DFT results

Within r²SCAN, orthorhombic Pd₅Al₂Si (space group Pbam) is found to have an E_form of -0.77 eV per atom.
Within r²SCAN, cubic Sc₃PdN (space group Pm-3m) is found to have an E_form of -1.19 eV per atom.